Calculated properties

r2SCAN gives a (001)-oriented HfTi₄C₂N₃ surface [C2/m, monoclinic] (d_slab = 4.8 Å) a DOS near EF (about ±0.2 eV) of 0.337 states/eV per atom.
LDA gives a (100) film of Hf4Se (about 8 Å thick, with Sn for the outermost Hf) a DOS near EF (about ±0.2 eV) of 0.983 states/eV per atom.
PBEsol gives La₂Pd₂Sn [P4/mbm, tetragonal] a DOS near EF (about ±0.2 eV) of 0.682 states/eV per atom.
PBEsol predicts that a (110)-oriented Ta₄Ru₃Al surface [P4/mmm, tetragonal] (d_slab = 6.3 Å) has a DOS near EF (about ±0.2 eV) of 0.637 states/eV per atom.
PBEsol predicts that a (100)-oriented AuAg₂ surface [Immm, orthorhombic] (d_slab = 5.7 Å) (remark: doubtful) has a DOS near EF (about ±0.2 eV) of 0.368 states/eV per atom.
rVV10 gives a sheet of CoTeS [P3m1] (1 layer) a DOS near EF (about ±0.2 eV) of 0.500 states/eV per atom.
HSE12s gives a (110)-oriented Ti₂MoPd surface [Fm3̄m, cubic] (d_slab = 4.4 Å) a DOS near EF (about ±0.2 eV) of 0.660 states/eV per atom.
HISS gives VMo₄ [C2/m, monoclinic] a DOS near EF (about ±0.2 eV) of 0.378 states/eV per atom.
TM predicts that the (110) surface of HfRuSb [F-43m] (4.4 Å film) has a DOS near EF (about ±0.2 eV) of 1.153 states/eV per atom.
HISS predicts that a (100)-oriented Ca₂Pd₂Cu surface [Immm, orthorhombic] (d_slab = 6.4 Å) has a DOS near EF (about ±0.2 eV) of 0.344 states/eV per atom.
HSE06 predicts that a (110)-oriented ScHfCu surface [I4mm, tetragonal] (d_slab = 6.7 Å) has a DOS near EF (about ±0.2 eV) of 0.732 states/eV per atom.
r2SCAN gives a (112̄0)-oriented TiCo₂P₂ surface [P3̄m1, trigonal] (d_slab = 7.2 Å) a DOS near EF (about ±0.2 eV) of 0.971 states/eV per atom.
HSE06 gives Nb₆Mo [C2/m, monoclinic] a DOS near EF (about ±0.2 eV) of 1.028 states/eV per atom.
PBEsol predicts that the (100) surface of YRu2CP [Cmcm] (5.6 Å film) has a DOS near EF (about ±0.2 eV) of 0.709 states/eV per atom.
r2SCAN predicts that Nb3W2Mo4 [P-3m1] (remark: doubtful) has a DOS near EF (about ±0.2 eV) of 0.508 states/eV per atom.
HSE06 gives a (001)-oriented Ta₂Pt₄Ni₃ surface [C2/m, monoclinic] (d_slab = 15.1 Å) a DOS near EF (about ±0.2 eV) of 0.465 states/eV per atom.